| Compound | Symmetry | Case | Theory | Remark | Result |
|---|---|---|---|---|---|
| W₃Ga | Pm-3n, cubic | Zn on the Ga site, substitution level 1/8 | r2SCAN | - | mean density of states in a window of roughly ±0.4 eV centred on EF 0.346 states/eV per atom |
| In₅GaN₄As₂ | P1, triclinic | Sn on the As site (next to 1 Ga and 3 In), substitution level 1/4 | HSE06 | - | mean density of states in a window of roughly ±0.4 eV centred on EF 0.049 states/eV per atom |
| A15 Nb₃Sn | Pm-3n, cubic | Sb on the Sn site, substitution level 1/8 | OFR2 | - | mean density of states in a window of roughly ±0.4 eV centred on EF 1.143 states/eV per atom |
| beta-Nb₂C | - | Zr on the Nb site, substitution level 1/18 | r²SCAN+rVV10 | - | mean density of states in a window of roughly ±0.4 eV centred on EF 0.486 states/eV per atom |
| Fe3Si | Fm-3m | Pt substituting for Si, 1 in 8 | rev-vdW-DF2 | - | mean density of states in a window of roughly ±0.4 eV centred on EF 0.935 states/eV per atom; spin polarisation in the vicinity of the Fermi level -9.69 %; total spin moment ms of the cell 43.66 μ_B; maximum atom-resolved spin moment 2.522 μ_B |
| Sn2S3Te | P3m1 | - | rVV10 | - | mean density of states in a window of roughly ±0.4 eV centred on EF 0.324 states/eV per atom |
| Zr₈C₃N₂ | C2/m, monoclinic | neutral C self-interstitial, 26-atom supercell | PBEsol | - | mean density of states in a window of roughly ±0.4 eV centred on EF 0.341 states/eV per atom |
| hexagonal Mn₃Ga | - | Na on the Mn site, substitution level 1/18 | PBEsol | not the ground state; doubtful | mean density of states in a window of roughly ±0.4 eV centred on EF 1.064 states/eV per atom; spin polarisation in the vicinity of the Fermi level 0.95 %; total spin moment ms of the cell 13.79 μ_B; maximum atom-resolved spin moment 2.263 μ_B |
| MgAuIn | F-43m, cubic | Cd on the In site, substitution level 1/16 | HSE06 | doubtful | mean density of states in a window of roughly ±0.4 eV centred on EF 0.390 states/eV per atom |
| C54-TiSi₂ | - | Cd on the Si site, 25% Cd substitution | r2SCAN | - | mean density of states in a window of roughly ±0.4 eV centred on EF 0.690 states/eV per atom |
| BaMgAuSi₂ | F222, orthorhombic | - | r2SCAN | - | mean density of states in a window of roughly ±0.4 eV centred on EF 0.279 states/eV per atom |
| La₂Ir₂Ni | C2/m, monoclinic | Co on the Ir site, substitution level 1/12 | BEEF-vdW | - | mean density of states in a window of roughly ±0.4 eV centred on EF 0.702 states/eV per atom |
| ScRh2Si | I4/mmm | neutral Rh-on-Si antisite, 32-atom cell | r²SCAN+SOC | - | mean density of states in a window of roughly ±0.4 eV centred on EF 0.307 states/eV per atom |
| NiZrP₂ | P4/nmm, tetragonal | Sb on the P site (8-fold site), substitution level 1/16 | r2SCAN | - | mean density of states in a window of roughly ±0.4 eV centred on EF 0.473 states/eV per atom |
| NbCo₅ | F-43m, cubic | Mo on the Nb site, substitution level 1/4 | TM | doubtful | mean density of states in a window of roughly ±0.4 eV centred on EF 1.309 states/eV per atom; spin polarisation in the vicinity of the Fermi level -56.31 %; total spin moment ms of the cell 25.01 μ_B; maximum atom-resolved spin moment 1.586 μ_B |
| V₁₆CdIr₁₅ | I4/mmm, tetragonal | - | TM | - | mean density of states in a window of roughly ±0.4 eV centred on EF 0.932 states/eV per atom |
| CaRh₆As₄ | P-6m2, hexagonal | Sn on the As site (9-fold site), substitution level 1/12 | SG4 | - | mean density of states in a window of roughly ±0.4 eV centred on EF 0.493 states/eV per atom |
| CuZnCr4S8 | I-4m2 | neutral Cu-on-Cr antisite, 28-atom cell | OFR2 | - | mean density of states in a window of roughly ±0.4 eV centred on EF 0.379 states/eV per atom; spin polarisation in the vicinity of the Fermi level 59.64 %; total spin moment ms of the cell 17.18 μ_B; maximum atom-resolved spin moment 2.814 μ_B |
| Zr₃Ta₃Al₂C₄ | P3m1, trigonal | neutral vacancy on the Zr sublattice (site 1 of 3), 36-atom supercell | HSE06 | - | mean density of states in a window of roughly ±0.4 eV centred on EF 0.264 states/eV per atom |
| matlockite-type EuOCl | - | neutral interstitial Li, 24-atom supercell | mBEEF | - | mean density of states in a window of roughly ±0.4 eV centred on EF 0.790 states/eV per atom; spin polarisation in the vicinity of the Fermi level 100 %; total spin moment ms of the cell 49 μ_B; maximum atom-resolved spin moment 6.200 μ_B |
| MoSi₂ | Pnma, orthorhombic | - | PBEsol | - | mean density of states in a window of roughly ±0.4 eV centred on EF 0.111 states/eV per atom |
| MnCo₂Ge | Fm-3m, cubic | Au on the Ge site, substitution level 1/8 | MVS | - | mean density of states in a window of roughly ±0.4 eV centred on EF 0.639 states/eV per atom; spin polarisation in the vicinity of the Fermi level -22.66 %; total spin moment ms of the cell 44.04 μ_B; maximum atom-resolved spin moment 3.357 μ_B |
| Co3GaC | Pm-3m | - | HSEsol | - | mean density of states in a window of roughly ±0.4 eV centred on EF 0.335 states/eV per atom |
| Ag₂In₅ | I4/mmm, tetragonal | Cd on the In site (site 2 of 3), substitution level 1/25 | r2SCAN | - | mean density of states in a window of roughly ±0.4 eV centred on EF 0.383 states/eV per atom |
| ZrNi₂P₂ | I4/mmm, tetragonal | Mo on the Zr site, substitution level 1/5 | N12 | - | mean density of states in a window of roughly ±0.4 eV centred on EF 0.405 states/eV per atom |
| Ca₂PtNi₃ | R-3m, rhombohedral | Ba on the Ca site, substitution level 1/8 | HSE06 | - | mean density of states in a window of roughly ±0.4 eV centred on EF 0.437 states/eV per atom |
| Mn₄Pd₅Ag | P4/mmm, tetragonal | Fe on the Mn site (next to 1 Ag, 5 Mn and 8 Pd), 25% Fe substitution | r²SCAN-L | not the ground state | mean density of states in a window of roughly ±0.4 eV centred on EF 0.513 states/eV per atom; spin polarisation in the vicinity of the Fermi level -48.51 %; total spin moment ms of the cell 16.91 μ_B; maximum atom-resolved spin moment 4.057 μ_B |
| CaCuSn | P31m, trigonal | neutral Ca self-interstitial, 27-atom supercell | optPBE-vdW | - | mean density of states in a window of roughly ±0.4 eV centred on EF 0.463 states/eV per atom |
| Ti₄CoPd | P4/mmm, tetragonal | - | MVS | - | mean density of states in a window of roughly ±0.4 eV centred on EF 0.717 states/eV per atom; spin polarisation in the vicinity of the Fermi level 4.43 %; maximum atom-resolved spin moment 1.157 μ_B |
| Nb₂Zn₃Ga | R-3m, rhombohedral | - | r²SCAN+SOC | - | mean density of states in a window of roughly ±0.4 eV centred on EF 0.406 states/eV per atom |
| ScPt₇ | Fm-3m, cubic | neutral interstitial O, 32-atom supercell | HSE06 | - | mean density of states in a window of roughly ±0.4 eV centred on EF 0.671 states/eV per atom |
| AgCuAl₆ | Fm-3m, cubic | neutral vacancy on the Cu sublattice, 32-atom supercell | TM | doubtful | mean density of states in a window of roughly ±0.4 eV centred on EF 0.396 states/eV per atom |